Calculated properties

Q: What does LDA give for Cd2SSe (Pmn21) (+3.6% shear strain between [100] and [010])?
A: The mean nearest-neighbor separation is 2.513 Å, the smallest first-neighbour distance of selenium is 2.576 Å and the distance from selenium to the furthest atom in its first coordination sphere is 2.599 Å.

Q: What does PBEsol give for WMo3C4 (Imm2) (+3% shear strain between [001] and [010])?
A: The mean nearest-neighbor separation is 2.152 Å, the smallest first-neighbour distance of carbon is 2.148 Å and the distance from carbon to the furthest atom in its first coordination sphere is 2.225 Å.

Task: estimate the LDA result for PbZnF4 (Cmmm) (on the lattice of CdZnF4).
Answer: mean nearest-neighbor separation 1.965 Å and Pb-site bond length averaged over the 6 nearest neighbours 2.274 Å

Task: estimate the PBEsol result for BaPbZr2O6 (P4/mmm) (remark: doubtful).
Answer: mean nearest-neighbor separation 2.245 Å, lattice parameter c 8.310 Å and Zr-site bond length averaged over the 6 nearest neighbours 2.078 Å

Q: What does PBE give for InScO3 (R3c) (on the lattice of InAlO3)?
A: The mean nearest-neighbor separation is 1.975 Å and the Sc-site bond length averaged over the 6 nearest neighbours is 2.024 Å.

Q: What does PBEsol give for WTiSi2 (Imm2) (+1% uniaxial strain along [001], other dimensions held)?
A: The mean nearest-neighbor separation is 2.567 Å, the smallest first-neighbour distance of tungsten is 2.564 Å and the distance from tungsten to the furthest atom in its first coordination sphere is 3.086 Å.

Q: What does PBEsol give for Rb2GeS3 (C2/m) (+4.5% biaxial strain in the (001) plane, other dimensions held)?
A: The mean nearest-neighbor separation is 2.590 Å, the smallest first-neighbour distance of germanium is 2.178 Å and the distance from germanium to the furthest atom in its first coordination sphere is 2.308 Å.

Q: What does PBE+D3(BJ) give for LaOBiSe2 (P4/nmm) (on the lattice of LaOBiS2)?
A: The mean nearest-neighbor separation is 2.551 Å and the mean radius of the first coordination shell around the selenium site is 2.802 Å.

Q: What does PBE give for GeSiO4 (C2221) (remark: doubtful)?
A: The mean nearest-neighbor separation is 1.667 Å, the smallest first-neighbour distance of germanium is 1.768 Å and the distance from germanium to the furthest atom in its first coordination sphere is 1.771 Å.

Q: What does PBEsol give for CsPbBr2I (Amm2) (+3% uniaxial strain along [100], other dimensions held)?
A: The mean nearest-neighbor separation is 3.146 Å, the smallest first-neighbour distance of iodine is 3.133 Å and the distance from iodine to the furthest atom in its first coordination sphere is 3.178 Å.

Task: estimate the PBEsol result for orthorhombic zinc germanium nitride (+1.5% shear strain between [001] and [010]).
Answer: mean nearest-neighbor separation 1.899 Å, smallest first-neighbour distance of nitrogen 1.854 Å and distance from nitrogen to the furthest atom in its first coordination sphere 2.038 Å

Q: What does PBE+D3(BJ) give for CdBiO2Cl (P21/m) (+1% uniaxial strain along [001], other dimensions held)?
A: The mean nearest-neighbor separation is 2.265 Å, the smallest first-neighbour distance of chlorine is 2.540 Å and the distance from chlorine to the furthest atom in its first coordination sphere is 2.540 Å.